Computed values

## monoclinic Ba-Pd-In compound Ba₂Pd₂In (C2/c)
DFT-r2SCAN results
R(450 nm): 45 %
R(550 nm): 49 %
R(633 nm): 56 %
R(650 nm): 57 %

## monoclinic Cs₂K₄Mg₂O₅ (cesium potassium magnesium oxide) (C2/m)
DFT-r2SCAN results
m* of holes at 9° from the a-axis: 16 m₀
effective hole mass parallel to b: 18 m₀
valence-band hole effective mass at an angle of 9° to the reciprocal axis c*: 29 m₀

## CrMoO4Cl (C2/m)
r2SCAN+U results
magnetic moment: 0.00 μ_B/atom

## monoclinic Rb₂K₂IrO₄ (rubidium potassium iridium oxide) (C2/m)
DFT-r2SCAN results
largest sphere-integrated spin magnetic moment: 1.17 μ_B

## monoclinic Ba₃Sb₄O (P2₁/c)
r2SCAN+rVV10 results
E_above_hull: 0.0 meV per atom
cohesive energy per atom: 3.99 eV/atom
crystal density: 5.63 g/cm^3
formation energy with SOC: -1.408 eV/atom

## triclinic C₁₆H₁₈Cl₂N₂Pd (P1̄)
r2SCAN+rVV10 results
calculated lowest direct bandgap: 2.36 eV

## orthorhombic Mo₃TaB₂C₂ (Amm2)
DFT-r2SCAN results
colour parameter L*: 80
CIELAB a*: -1
CIE b*: 0.00
chroma (C*ab): 1

## tetragonal CaZn₂GaSi (calcium zinc gallium silicide) (I4̄m2)
DFT-r2SCAN results
volume-normalised absorption cross-section of a small spherical particle in water over 400–700 nm: 11 μm²/μm³
volume-normalised absorption cross-section of a small spherical particle in water over 700–1350 nm: 4.9 μm²/μm³

## tetragonal Cu-Au-Zn compound Cu₄Au₅Zn (P4/mmm)
DFT-r2SCAN results
R(450 nm): 51 %
R(550 nm): 69 %
R(633 nm): 82 %
R(650 nm): 84 %

## monoclinic Sr₅Au₂N₂ (strontium gold nitride) (C2/m)
r2SCAN+rVV10 results
mean Bader basin volume V_Bader of Sr: 25.5 Å³
mean Bader basin volume V_Bader of Au: 41.3 Å³
mean Bader basin volume V_Bader of N: 25.6 Å³

## hexagonal CuLa₃SiSe₇ (P6₃)
r2SCAN+rVV10 results
in-plane (ab) electron effective mass: 0.96 m₀
electron effective mass along [001]: 0.70 m₀

## monoclinic La₄AuO₇ (lanthanum gold oxide) (C2/m)
DFT-r2SCAN results
calculated band gap: 0.00 eV

## triclinic C₁₅H₁₀BrFO₂S (P1̄)
r2SCAN+rVV10 results
C 2p electron count per atom (filled states): 2.8
occupied C 2p band centre relative to the VBM: -5.13 eV
H 1s electron count per atom (filled states): 0.7
occupied H 1s band centre relative to the VBM: -6.01 eV
O 2p electron count per atom (filled states): 4.5
occupied O 2p band centre relative to the VBM: -4.11 eV

## tetragonal FeCa₂AsO₆ (P4mm)
r2SCAN+U results
E_above_hull: 126 meV per atom
crystal density: 4.25 g/cm^3

## monoclinic KMgCoCl₅ (potassium magnesium cobalt chloride) (C2/c)
r2SCAN+U+rVV10 results
distance between the nearest cobalt and chlorine atoms: 2.27 Å
distance between the nearest magnesium and chlorine atoms: 2.40 Å
distance between the nearest potassium and chlorine atoms: 3.06 Å

## Co2RuGa3 (P4/mmm)
DFT-r2SCAN results
Co 3d projected DOS at the Fermi level (states/eV per Co atom): 0.35
Ru 4d projected DOS at the Fermi level (states/eV per Ru atom): 0.72
Ga 4s projected DOS at the Fermi level (states/eV per Ga atom): 0.007
Ga 4p projected DOS at the Fermi level (states/eV per Ga atom): 0.081

## orthorhombic Sn-Bi compound Sn₃Bi₂ (Immm)
r2SCAN+rVV10 results
DOS at the Fermi level (SOC included): 0.45 per eV per atom

## orthorhombic Sr₂YAlTe₅ (strontium yttrium aluminum telluride) (Cmc2₁)
r2SCAN+rVV10 results
bulk modulus: 35 GPa

## monoclinic MnTl₂I₂Br₂ (C2/m)
r2SCAN+U+rVV10 results
DOS effective mass m*_DOS (holes): 1.2 m₀
Nv at 300 K: 3.2e+19 cm^-3
energy separation to the next valence band of the same spin: 0.21 eV

## rhombohedral InSn₃I₈ (indium tin iodide) (R3̄m)
r2SCAN+rVV10 results
In-projected spin moment magnitude from a calculation with spin-orbit coupling: 0.24 μ_B

## tetragonal Sc-Ir-Sn compound Sc₂IrSn (P4/mmm)
DFT-r2SCAN results
mean net atomic charge of Sc from Bader analysis: 1.50 e
mean net atomic charge of Ir from Bader analysis: -1.93 e
mean net atomic charge of Sn from Bader analysis: -1.08 e

## rhombohedral Ca-Au-Sn compound CaAu₈Sn₃ (R3m)
DFT-r2SCAN results
DOS at the Fermi level (SOC included): 0.29 per eV per atom

## cubic Fr₂NaFeF₆ (francium sodium iron fluoride) (Fm3̄m)
DFT-HSE06 results
largest magnitude of the magnetisation integrated over one Fe-centred atomic sphere: 4.14 μ_B

## tetragonal Fe-Ni-Rh compound Fe₄NiRh₅ (P4/mmm)
DFT-r2SCAN results
Fe 3d electron count per atom (filled states): 6.4
barycentre of the filled part of the Fe 3d band referenced to the Fermi energy: -3.94 eV
Ni 3d electron count per atom (filled states): 8.7
barycentre of the filled part of the Ni 3d band referenced to the Fermi energy: -2.31 eV
Rh 4d electron count per atom (filled states): 8.4
barycentre of the filled part of the Rh 4d band referenced to the Fermi energy: -3.13 eV